Calculated properties

Sr2Te5Cl2 (Cmcm)
functional: r²SCAN, from the optical spectrum
conduction-electron plasma energy: 6.46 eV